Computed values

formula & system & method & remark & relative energy with respect to the ferroelectric Pca2_1 phase [meV per formula unit] \\
\hline
P21/c monoclinic phase of ZrO$_2$ with B dopants at 12.5% of cation sites and charge-neutralizing O vacancies at 3.12% of sites & stress-free, one quasi-random Zr28B4O62 cell & HSE06 on r²SCAN+rVV10 geometries & not checked against measurements; the polar phase is strongly distorted & -72.0 \\
non-polar orthorhombic (Pbcn) HfO2 with In on 12.5% of the cation sites and Ta on 12.5% of the cation sites & stress-free, one quasi-random Hf24In4Ta4O64 cell & HSE06 on r²SCAN+rVV10 geometries & not checked against measurements & -48.5 \\
P21/c monoclinic phase of Hf$_{0.5}$Zr$_{0.5}$O$_2$ with Co dopants at 6.25% of cation sites and charge-neutralizing O vacancies at 3.12% of sites & stress-free, one quasi-random Hf15Zr15Co2O62 cell & LDA & not checked against measurements & -47.2 \\
antipolar Pbca phase of HfO$_2$ with 3.12% Si substitution on the cation sublattice & stress-free, one quasi-random Hf31SiO64 cell & r²SCAN+rVV10 & not checked against measurements & -6.7 \\
Sm-doped tetragonal (P42/nmc) HfO$_2$ with Sm on 12.5% of cation sites and compensating vacancies on 3.12% of O sites & stress-free, one quasi-random Hf28Sm4O62 cell & GGA-PBEsol & the same calculation in r2SCAN+rVV10 missed its lab check; the tetragonal cell is distorted, and is tetragonal only on average; nearer to cubic than to tetragonal & -15.6 \\
tetragonal (P42/nmc) Hf0.5Zr0.5O2 with In on 12.5% of the cation sites and Nb on 12.5% of the cation sites & stress-free, one quasi-random Hf12Zr12In4Nb4O64 cell & LDA & the same calculation in r2SCAN+rVV10 missed its lab check & 33.8 \\
tetragonal (P42/nmc) Hf0.5Zr0.5O2 with Si on 6.25% of the cation sites and uncompensated vacancies on 3.12% of the O sites & stress-free, one quasi-random Hf15Zr15Si2O62 cell & r²SCAN+rVV10 & this method missed its lab check; the polar phase is strongly distorted; the tetragonal cell is distorted, and is tetragonal only on average & -8.9 \\
P21/c monoclinic phase of HfO$_2$ with Nd dopants at 18.8% of cation sites and charge-neutralizing O vacancies at 4.69% of sites & stress-free, one quasi-random Hf26Nd6O61 cell & LDA & not checked against measurements; the polar phase is strongly distorted & 11.4 \\
antipolar Pbca phase of HfO$_2$ with Al and Ta substituted on 3.12% and 3.12% of the cation sites, respectively & stress-free, one quasi-random Hf30AlTaO64 cell & LDA & not checked against measurements & -15.1 \\
tetragonal (P42/nmc) HfO2 with Y on 3.12% of the cation sites and Ta on 3.12% of the cation sites & stress-free, one quasi-random Hf30YTaO64 cell & r²SCAN+rVV10 & this method missed its lab check & 72.4 \\
Al-doped t-HfO$_2$ (P42/nmc) with 6.25% cation substitution, 1.56% charge-compensating and 1.56% uncompensated O vacancies per O site & stress-free, one quasi-random Hf30Al2O62 cell & LDA & the same calculation in r2SCAN+rVV10 missed its lab check; the tetragonal cell is distorted, and is tetragonal only on average & 28.0 \\
P21/c monoclinic HfO$_2$ with 12.5% Y and 6.25% Ge cation-site substitution and 3.12% compensating O-site vacancies & stress-free, one quasi-random Hf26Y4Ge2O62 cell & HSE06 on r²SCAN+rVV10 geometries & not checked against measurements & -39.6 \\
P21/c monoclinic phase of HfO$_2$ with In dopants at 6.25% of cation sites and charge-neutralizing O vacancies at 1.56% of sites & stress-free, one quasi-random Hf30In2O63 cell & HSE06 on r²SCAN+rVV10 geometries & not checked against measurements & -67.6 \\
monoclinic Sr:ZrO$_2$ (space group P21/c) with 6.25% Sr on the cation sublattice, 3.12% compensating vacancies on the O sublattice and sequential dopant filling of adjacent cation layers perpendicular to the polar phase's c axis & stress-free, Zr30Sr2O62 cell & r²SCAN+rVV10 & not checked against measurements & -22.3 \\
antipolar Pbca-HfO$_2$ with 6.25% of the host cations replaced by boron and 1.56% of the oxygen sites left vacant to compensate & stress-free, one quasi-random Hf30B2O63 cell & HSE06 on r²SCAN+rVV10 geometries & not checked against measurements & 3.4 \\
(Gd, Ga)-codoped Hf$_{0.5}$Zr$_{0.5}$O$_2$ in the antipolar Pbca structure (6.25% and 6.25% cation substitution, respectively, with compensating vacancies at 3.12% of O sites) & stress-free, one quasi-random Hf14Zr14Gd2Ga2O62 cell & r²SCAN+rVV10 & not checked against measurements & -0.6 \\